DFT results

## BaCd2P2 (P-3m1), +0.8% biaxial strain in the (0001) plane
PBEsol results
harmonic average of the effective mass of holes over crystal directions: 0.134 m₀

## Ba2ZrSi2O8 (P4bm), +3% biaxial strain in the (001) plane
TPSS results
harmonic average of the effective mass of holes over crystal directions: 2.937 m₀

## YInN2 (P4/nmm)
PBE results
harmonic average of the effective mass of holes over crystal directions: 0.728 m₀
shear modulus (VRH average): 98.32 GPa
E_VRH: 243.2 GPa
elastic stiffness constant C11: 279.1 GPa
elastic stiffness constant C12: 57.14 GPa

## CuSbSe2O8 (Pm)
SCAN results
remark: doubtful
harmonic average of the effective mass of holes over crystal directions: 0.930 m₀

## ordered Mg0.6Zn0.4O (R-3m)
LDA results
harmonic average of the effective mass of holes over crystal directions: 1.162 m₀

## LaSO (Cmce), -1.5% uniaxial strain along [100]
PBEsol+D3(BJ) results
remark: doubtful
harmonic average of the effective mass of holes over crystal directions: 0.973 m₀

## Ga3P2N (Cc)
GLLB-SC results
harmonic average of the effective mass of holes over crystal directions: 0.352 m₀

## CSi3O8 (Cmmm)
r²SCAN results
harmonic average of the effective mass of holes over crystal directions: 1.371 m₀